Calculated properties

AlInN2 in R-3m, uniaxial ε_[0001] = +2.25%, ε⊥ = 0
functional: GW (G0W0@PBEsol)
calculated Eg: 2.82 eV
observed: Al0.5In0.5N (alloy, wurtzite, P63mc): optical gap 2.56 eV (film, sputtered on sapphire, degenerate n-type 10^20-10^21 cm-3, Burstein-Moss shifted)

WSeTe, isolated sheet, +4.5% in-plane biaxial strain
functional: hybrid DFT (HSE06)
calculated Eg: 1.10 eV

GeTiO4 in Cmmm
functional: PBE0
calculated Eg: 3.39 eV

IrCoSi2 in P4/mmm
functional: DFT-PBE
calculated Eg: 0.00 eV

PdNiGe2 in Pmn21, +2.25% biaxial strain parallel to (001)
functional: DFT (r2SCAN)
calculated Eg: 0.00 eV

monoclinic ZrO2 in P21/c
functional: HSEsol
calculated Eg: 5.16 eV
observed: band gap 5.83 eV (monoclinic, direct)

In2NP in P-3m1
functional: rVV10
calculated Eg: 0.00 eV

Co2PI in R-3m
functional: DFT (r2SCAN)
calculated Eg: 0.00 eV